First-principles data

the decomposition of surface-bound MoOCl₄ to surface-bound MoOCl₃ and Cl on Mo(321) with 5.4 coadsorbed Al atoms per nm² (periodic surface cell of 1.11 square nanometres) was studied in optB88-vdW//rev-vdW-DF2 (remark: the same calculation in rev-vdW-DF2 missed its lab check on clean surfaces' barriers; an adsorbed state may be short-lived; it may split as it lands), where its ETS − EIS, with the adsorbed reactant as initial state equals 0.00 eV.

Within rev-vdW-DF2, the reaction CH* → C* + H* on Ir(111) precovered with 9.7 O per nm² (1.03 nm² cell) (remark: this method missed its lab check on clean surfaces' barriers; the layer rearranges into a higher form than its reference, and a lower one may exist; the barrier may be too high, as the path starts above the reactants' lowest state; the search may have missed a lower arrangement of the layer) is found to have an ETS − EIS, with the adsorbed reactant as initial state of 1.65 eV and an activation energy of the reverse reaction from the separately adsorbed products of 0.12 eV.